DFT results

Task: estimate the PBEsol result for the Mo solute atom at the (111) surface of rhodium (Fm3̄m, cubic) (surface: vicinal (332) (unreconstructed), step: B (close-packed, triangular microfacet), terrace width: 12.3 Å, coverage: 1 Mo/8.0 Å of step, configuration: step-attached adatom).
Answer: Mo site moment, m(Mo) 0.0 Bohr magnetons

Task: estimate the r2SCAN result for Mo diffusion via vacancies in hafnium (P6₃/mmc, hexagonal) (replacing hafnium, with a hafnium-site vacancy as its partner).
Answer: transition-state molybdenum magnetic moment 0 Bohr magnetons, relaxation volume at the saddle point -15.7 Å³ and nearest molybdenum-hafnium distance at the transition state 2.57 Å

Task: estimate the PBEsol on r2SCAN geometries result for Mo on the Sc site (Mo_Sc) in ScAl (Pm3̄m, cubic).
Answer: Mo site moment, m(Mo) 0 Bohr magnetons